optB88-vdW//rev-vdW-DF2 gives the decomposition NH2* → NH* + H* over Si-terminated PtSi(011), indexed with b < a < c (remark: not checked against measurements; the surface itself rearranges) a reaction energy at infinite separation of the adsorbed species of 0.67 eV. HSE06-D3(BJ)//r2SCAN+rVV10 gives the reaction O-H* + Hf(MeCp)2Me2 → O-Hf(MeCp)2Me* + CH4 (Hf(MeCp)2Me2 = dimethylbis(methylcyclopentadienyl)hafnium) at a full inhibitor layer of acetic acid (bound by AcOH + OH* → C2H3O2* + H2O; 6.7 per nm²), less one molecule per cell, on a-HfO2 with a surface OH coverage of 6.7 per nm² (1.19 nm² of surface per supercell) (remark: not checked against measurements; a surface atom is drawn up, over an unknown barrier; one patch of a glass that a learned potential made) an energy of the adsorbed products relative to the separated reactants of -1.65 eV and an energy of the separated products relative to the separated reactants of -1.53 eV. rev-vdW-DF2 predicts that W(OH)F4* → WF4* + OH* on Si-terminated tetragonal WSi2(112) (remark: this method puts whole depositions too far uphill) has a reaction energy at infinite separation of the adsorbed species of -0.20 eV. r2SCAN+rVV10 gives the reaction C2H7ClNSi* + H* → C2H8ClNSi at a full inhibitor layer of dichlorodimethylsilane (bound by SiMe2Cl2 + H* → SiC2H6Cl* + HCl; 2.6 per nm²) on a-Si3N4 with an areal density of 4.3 per nm² for NH2 and 4.3 per nm² for NH (1.16 nm² of surface per supercell) (remark: this method missed its lab check on layers' densities and losses; its edge-sharing tetrahedra may be unusually reactive; one patch of a glass that a learned potential made; the slab has a lower form) a reaction energy including product desorption of 3.49 eV. RPBE//rev-vdW-DF2 predicts that CH3OH_ad → CH2OH_ad + H_ad on TiSi2(021) (C49 phase, Si termination, axes b > c > a) (remark: not checked against measurements) has a reaction energy at infinite separation of the adsorbed species of -0.25 eV. r2SCAN+rVV10 gives the reaction MoCl5 → MoCl4* + Cl* at a full inhibitor layer of ethanol (bound by EtOH + OH* → C2H5O* + H2O; 5.4 per nm²) on a-Al2O3 with a surface OH coverage of 7.2 per nm² (1.11 nm² of surface per supercell) (remark: not checked against measurements; one patch of a glass that a learned potential made; the slab has a lower form) an energy of the adsorbed products relative to the separated reactants of 0.13 eV. rev-vdW-DF2 gives the loss of one F atom from adsorbed Mo(C2H5)F3 to the Mo(110) surface, leaving Mo(C2H5)F2* and F* (remark: this method puts whole depositions too far uphill) a reaction energy at infinite separation of the adsorbed species of -0.04 eV. RPBE//rev-vdW-DF2 predicts that the reaction TiHI3* + H* → TiI3* + H2* on Al-terminated γ-TiAl(110) (remark: this method puts whole depositions too far uphill) has a reaction energy at infinite separation of the adsorbed species of 0.77 eV.